DFT results

Ga2Al4P3As3 in P3m1; HSE06 hybrid DFT; computed band gap 1.94 eV
Cs3Bi3Se5S in Cm; r2SCAN meta-GGA; formation energy -0.90 eV/atom
WMo3SSe7 in P3m1, at 6 GPa; r²SCAN+D3(BJ) (remark: without LO-TO splitting); highest zone-center phonon frequency 454 cm-1
GeTl2Se2O8 in R-3m; DFT (PBEsol); elastic constant C13 19.96 GPa; elastic constant C33 39.29 GPa; elastic constant C44 6.95 GPa; Poisson's ratio (Hill average) 0.352; longitudinal speed of sound in a polycrystal 2.759 km/s; transverse speed of sound in a polycrystal 1.318 km/s